Within LDA, Li2ScGaTe4 [I-4] is found to have an electron effective mass of 0.57 electron masses.
Within r²SCAN+D3(BJ), Cs5CuSb2 [R-3m] is found to have an electron effective mass of 0.48 electron masses.
Ga2Al4PNAs4 [Cm] was studied in MS-PBEl, where its electron effective mass equals 0.13 electron masses.
CaMgTl2Cl6 [R-3] was studied in r²SCAN+rVV10+SOC, where its electron effective mass equals 0.82 electron masses.